| Formula | Symmetry | Case | Theory | Remark | Largest orbital moment on one atom, in size [μB] |
|---|---|---|---|---|---|
| tetragonal OsO2Cl2 | I4/mmm | 2D form, 3 ML | PBEsol+SOC | - | 0.007 |
| trigonal MnNiSe2 (10-10) surface | P-3m1 | film thickness 9.4 Å | PBEsol+SOC | doubtful | 0.079 |
| monoclinic cerium orthoniobate (010) surface | - | film thickness 5.6 Å | PBEsol+SOC | doubtful: differences from other cells or methods may come from unequal k-meshes, smearings or other settings | 0.995 |
| orthorhombic neptunium(III) iodide | Cmcm | 2D form, layer number N = 1 | rVV10+SOC | doubtful: the cells may be in different spin or electronic states, so their differences needn't come from the stated change | 3.068 |